Computed values

| crystal | system | theory | conduction band minimum below the vacuum level [eV] |
|---|---|---|---|
| MoTe₂ | two-dimensional crystal | LDA | 4.0 |
| Bi₂S₃ | two-dimensional crystal | PBE+D3 | 5.4 |